Computed values

Calculations on the point defect Co$_{\mathrm{Ga}}$ in rhombohedral GaF$_{3}$ (1 of 8 replaced) with HSE yield a calculated gap between filled and empty levels of 0.000 eV, a net spin moment of the cell of 4 μB and a largest spin moment on one atom of 3.217 μB.
With GGA-PBE, we obtain for ordered Cd$_{0.5}$Hg$_{0.5}$Te in P$\bar{4}$m2 a highest zone-centre vibration of the computed cell of 135.1 cm⁻¹ and an energy of mixing from HgTe and CdTe in the F-43m structure of 4.477 meV/atom.
With PET-OMat-S (machine-learned potential), we obtain for Hf substituting for Zr in ZrNbC2 in P4/mmm (1 in 8) a substitution energy of -0.20 eV.
With GGA-PBE, we obtain for the (11$\bar{2}$0) face of CrCdSTe in P3m1 (3.8 Å thin film) an ionization potential of 4.27 eV.
With GGA-PBEsol, we obtain for the (100) face of GeZrO$_{4}$ in Cmmm (6.5 Å thin film) an ionization potential of 7.95 eV.
Calculations on the point defect Si$_{\mathrm{Ge}}^{0}$ (site 3 of 3) in ordered Ge$_{0.3}$Si$_{0.7}$ in R3m (Si-rich environment, 30 atoms per supercell) with GGA-PBE yield a defect formation energy of 0.00 eV.
Calculations on the point defect P$_{\mathrm{N}}$ (next to 1 Hf and 5 Zr) in ordered Hf$_{0.5}$Zr$_{0.5}$N in P4/nmm (1 of 16 replaced) with GGA-PBEsol yield a density of states within about 0.4 eV of the Fermi level of 0.315 states/eV per atom.
Calculations on the point defect Sb$_{\mathrm{Se}}$ in MoReS$_{3}$Se in P3m1 (-3% (0001) epitaxial strain, dopant fraction 1/4) with PBE+D3(BJ) yield a substitution energy of 0.20 eV.
With vdW-DF-cx, we obtain for a nanosheet of ordered Hf$_{0.5}$Zr$_{0.5}$S$_{2}$ in P2/m (1 ML) an electron affinity of 5.28 eV.
With r²SCAN, we obtain for TiPtSi in F-43m (remark: doubtful) a static permittivity of 21.6.
With MACE-MPA-0 (machine-learned potential), we obtain for the point defect Bi$_{\mathrm{Sn}}$ in CoSn$_{2}$ intermetallic in I4/mcm (1 of 16 replaced) a substitution energy of 0.60 eV.
Calculations on the (100) face of TiTaSi$_{2}$ (titanium tantalum silicide) in Immm (7.1 Å thin film) with GGA-PBE (remark: doubtful) yield a density of states within about 0.2 eV of the Fermi level of 0.692 states/eV per atom.
Calculations on the point defect O$_{\mathrm{i}}^{0}$ in B20 CoSi (Si-rich environment, 32 atoms per supercell) with GGA-PBE (remark: doubtful: it includes the strain energy of another functional's geometry) yield a defect formation energy of 2.94 eV.
Calculations on a nanosheet of delta-GaSe (1 ML) with PBEsol+D3(BJ) yield a cleavage energy of 0.47 J/m².
With SevenNet-0 (machine-learned potential), we obtain for TiSi$_{2}$O$_{6}$ in C2 an energy of formation of -2.91 eV per atom.
Calculations on a nanosheet of MoReSe$_{4}$ (molybdenum rhenium selenide) in Cm (1 ML) with rev-vdW-DF2 yield a mean distance to the nearest neighbour of 2.523 Å, a height between the outermost atoms of 3.619 Å, a lattice constant a of 3.220 Å and a lattice constant b of 5.743 Å.